Calculated properties

Task: estimate the transition-state theory on optB88-vdW//r2SCAN+rVV10 result for the reaction MoO2Cl2 → MoOCl2* + O* at a full inhibitor layer of (dimethylamino)trimethylsilane (bound by SiMe3(NMe2) → SiC5H14N* + ½ H2; 2.0 per nm²) on bare Rh(111) (0.99 nm² cell, gas at 10 Pa) (remark: not checked against measurements; its electronic state is in doubt; r2SCAN+rVV10's magnetism here may be an artefact; the inhibitors move aside, over an unknown barrier; the product can fall back, so it assumes a further step that takes 1 s; with estimated vibrations).
Answer: lg(r_net / s⁻¹) per site, competing pathways excluded, T = 250 °C -4.2, lg(r_net / s⁻¹) per site, competing pathways excluded, T = 400 °C -4.3 and lg(r_net / s⁻¹) per site, competing pathways excluded, T = 550 °C -5.8

Task: estimate the transition-state theory on rev-vdW-DF2//r2SCAN+rVV10 result for the reaction [C4H9S]* + ZnEt2 → Et* + [C4H9S]ZnEt (ZnEt2 = diethylzinc) at a full inhibitor layer of butanethiol (bound by BuSH + OH* → C4H9S* + H2O; 3.3 per nm²) on a-HfO₂ slab with 6.7 surface OH per nm² (A = 1.19 nm², P = 10 Pa) (remark: not checked against measurements; from a constrained structure, not a true saddle; in the adsorbed product the ligand only bridges to the surface; one patch of a glass that a learned potential made; the constraint may raise the top; with estimated vibrations).
Answer: lg(r_net / s⁻¹) per site, competing pathways excluded, T = 150 °C -6.4, lg(r_net / s⁻¹) per site, competing pathways excluded, T = 250 °C -4.6 and lg(r_net / s⁻¹) per site, competing pathways excluded, T = 350 °C -3.9

Task: estimate the transition-state theory on rev-vdW-DF2//r2SCAN+rVV10 result for the reaction Mo(PhEt)(PhEt·H)* + H2 → Mo(PhEt·H)(H2)* + PhEt on a-Al₂O₃ at 7.2 OH nm⁻² with surface-bound O-Mo(PhEt)(PhEt·H)* from the bis(ethylbenzene)molybdenum + O-H* step that moves H onto a PhEt ring (A = 2.22 nm², P = 10 Pa) (remark: not checked against measurements; a lower path may exist; one patch of a glass that a learned potential made; the adsorbed product is no minimum; the slab has a lower form; with estimated vibrations).
Answer: lg(r_net / s⁻¹) per site, competing pathways excluded, T = 150 °C -16.2, lg(r_net / s⁻¹) per site, competing pathways excluded, T = 250 °C -11.5, lg(r_net / s⁻¹) per site, competing pathways excluded, T = 350 °C -8.3 and lg(r_net / s⁻¹) per site, competing pathways excluded, T = 450 °C -6.0

Q: What does transition-state theory on r2SCAN+rVV10 give for the reaction MoOCl3* + H2 → MoHCl3(OH)* on TiN(111), with a full layer of O in the places of the next N, and H on one O in three, carrying the product of O-H* + MoOCl4 → O-MoOCl3* + HCl (0.93 nm² cell, gas at 10 Pa) (remark: not checked against measurements; other bonds change too; the precursor's own reaction is doubtful; the product can fall back, so it assumes a further step that takes 1 s; with estimated vibrations)?
A: The lg(r_net / s⁻¹) per site, competing pathways excluded, T = 150 °C is -11.5, the lg(r_net / s⁻¹) per site, competing pathways excluded, T = 250 °C is -10.8, the lg(r_net / s⁻¹) per site, competing pathways excluded, T = 350 °C is -10.9 and the lg(r_net / s⁻¹) per site, competing pathways excluded, T = 450 °C is -11.0.

Q: What does transition-state theory on optB88-vdW//r2SCAN+rVV10 give for the reaction MoCl5 → MoCl4* + Cl* at a full inhibitor layer of pinacolborane (bound by HBpin → BC6H12O2* + ½ H2; 2.7 per nm²) on clean W(110) surface (A = 1.48 nm², P = 10 Pa) (remark: not checked against measurements; each molecule is taken to wait as the bound ion; from a constrained structure, not a true saddle; the adsorbed precursor is ionized, so this holds only at about one per cell; the inhibitors move aside, over an unknown barrier; the rate leaves out the wait in a deeper state, so may be far too fast; the top may be a constrained point on the way into the layer; with estimated vibrations)?
A: The lg(r_net / s⁻¹) per site, competing pathways excluded, T = 250 °C is -0.9, the lg(r_net / s⁻¹) per site, competing pathways excluded, T = 400 °C is 2.0 and the lg(r_net / s⁻¹) per site, competing pathways excluded, T = 550 °C is 2.8.

Q: What does transition-state theory on r2SCAN+rVV10 give for the reaction MoO2Cl2 → MoO2Cl* + Cl* on Mo(110), with half a layer of O in threefold hollows (2×1) (1.12 nm² cell, gas at 10 Pa) (remark: this method missed its lab check on sticking probabilities; a bond of the adsorbed molecule is much longer than in the gas; a lower path may exist; its electronic state is in doubt; other bonds change too; the path was followed in a higher electronic state; the product can fall back, so it assumes a further step that takes 1 s)?
A: The lg(r_net / s⁻¹) per site, competing pathways excluded, T = 150 °C is 2.8, the lg(r_net / s⁻¹) per site, competing pathways excluded, T = 250 °C is 2.3, the lg(r_net / s⁻¹) per site, competing pathways excluded, T = 350 °C is 2.0 and the lg(r_net / s⁻¹) per site, competing pathways excluded, T = 450 °C is 1.7.

Task: estimate the transition-state theory on HSE06-D3(BJ)//r2SCAN+rVV10 result for the reaction C8H11O2Si* + H2O → C8H12O3Si + H* at a full inhibitor layer of trimethoxy(phenyl)silane (bound by SiPh(OMe)3 + H* → SiC8H11O2* + CH4O; 2.1 per nm²) on a-SiO₂ slab with 4.1 surface OH per nm² (A = 1.45 nm², P = 10 Pa) (remark: r2SCAN+rVV10 missed its lab check on layers' densities and losses; a higher saddle may lie on the way; one patch of a glass that a learned potential made; the slab has a lower form).
Answer: lg(r_net / s⁻¹) per site, competing pathways excluded, T = 150 °C -12.4, lg(r_net / s⁻¹) per site, competing pathways excluded, T = 250 °C -10.0, lg(r_net / s⁻¹) per site, competing pathways excluded, T = 350 °C -8.4 and lg(r_net / s⁻¹) per site, competing pathways excluded, T = 450 °C -7.2

Q: What does transition-state theory on rev-vdW-DF2//r2SCAN+rVV10 give for the reaction Ru(EtCp)2 → C14H17Ru* + H* (by C-H scission; Ru(EtCp)2 = bis(ethylcyclopentadienyl)ruthenium) at a full inhibitor layer of (tert-butyl)(dimethylamino)dimethylsilane (bound by SiMe2(tBu)(NMe2) → SiC8H20N* + ½ H2; 1.9 per nm²) on clean Ru(0001) surface (A = 1.57 nm², P = 10 Pa) (remark: not checked against measurements; an unconfirmed saddle; assumes that the H is carried off; the inhibitors move aside, over an unknown barrier; with estimated vibrations)?
A: The lg(r_net / s⁻¹) per site, competing pathways excluded, T = 150 °C is -15.7, the lg(r_net / s⁻¹) per site, competing pathways excluded, T = 250 °C is -13.1 and the lg(r_net / s⁻¹) per site, competing pathways excluded, T = 350 °C is -11.2.

Q: What does transition-state theory on optB88-vdW//r2SCAN+rVV10 give for the reaction O-H* + RuCp2 → O-Ru(C5H5)* + CpH (RuCp2 = bis(cyclopentadienyl)ruthenium) on native-oxide model for ruthenium consisting of a disordered RuO₂ layer on Ru(0001) with 3.8 OH per square nanometre (A = 1.57 nm², P = 10 Pa) (remark: r2SCAN+rVV10 missed its lab check on sticking probabilities; its electronic state is in doubt; one patch of a glass that a learned potential made)?
A: The lg(r_net / s⁻¹) per site, competing pathways excluded, T = 150 °C is -3.2, the lg(r_net / s⁻¹) per site, competing pathways excluded, T = 250 °C is -2.4, the lg(r_net / s⁻¹) per site, competing pathways excluded, T = 350 °C is -1.9 and the lg(r_net / s⁻¹) per site, competing pathways excluded, T = 450 °C is -1.6.

Q: What does transition-state theory on r2SCAN+rVV10 give for the reaction Ge-H* + MoCl5 → Ge-MoCl4* + HCl at a full inhibitor layer of (dimethylamino)trimethylsilane (bound by SiMe3(NMe2) + H* → SiC3H9* + C2H7N; 3.3 per nm²), less one molecule per cell, on Si₀.₅Ge₀.₅(100) with Si-OH and Ge-H on every dimer, zigzagging between the two sides of the row (A = 1.22 nm², P = 10 Pa) (remark: not checked against measurements; an electron may have moved between the precursor and the surface; from a constrained structure, not a true saddle; one random arrangement of the alloy; with estimated vibrations)?
A: The lg(r_net / s⁻¹) per site, competing pathways excluded, T = 250 °C is -7.1, the lg(r_net / s⁻¹) per site, competing pathways excluded, T = 400 °C is -5.5 and the lg(r_net / s⁻¹) per site, competing pathways excluded, T = 550 °C is -4.5.

Task: estimate the transition-state theory on optB88-vdW//r2SCAN+rVV10 result for the reaction N-H* + Hf(MeCp)2Me(OMe) → N-Hf(MeCp)2Me* + MeOH (Hf(MeCp)2Me(OMe) = methoxo(methyl)bis(methylcyclopentadienyl)hafnium) on Si(100)-(2×1), with one NH2 and one H on each dimer, and every NH2 on the same side of the row (1.18 nm² cell, gas at 10 Pa) (remark: r2SCAN+rVV10 missed its lab check on sticking probabilities; a lower path may exist; crowded by its periodic images; with estimated vibrations).
Answer: lg(r_net / s⁻¹) per site, competing pathways excluded, T = 150 °C -5.7, lg(r_net / s⁻¹) per site, competing pathways excluded, T = 250 °C -5.4, lg(r_net / s⁻¹) per site, competing pathways excluded, T = 350 °C -5.2 and lg(r_net / s⁻¹) per site, competing pathways excluded, T = 450 °C -5.0

Q: What does transition-state theory on optB88-vdW//r2SCAN+rVV10 give for the reaction O-H* + Ru(EtCp)2 → O-Ru(EtCp)* + EtCpH (Ru(EtCp)2 = bis(ethylcyclopentadienyl)ruthenium) at a full inhibitor layer of (dimethylamino)trimethylsilane (bound by SiMe3(NMe2) + H* → SiC3H9* + C2H7N; 2.3 per nm²) on hydroxylated rutile SnO2(110), with 4.7 terminal OH and 4.7 bridging OH per nm² (1.29 nm² cell, gas at 10 Pa) (remark: not checked against measurements; from a constrained structure, not a true saddle; its electronic state is in doubt; sensitive to the slab's thickness; the final products' energy is unknown; with estimated vibrations)?
A: The lg(r_net / s⁻¹) per site, competing pathways excluded, T = 150 °C is -58.3, the lg(r_net / s⁻¹) per site, competing pathways excluded, T = 250 °C is -47.2 and the lg(r_net / s⁻¹) per site, competing pathways excluded, T = 350 °C is -39.6.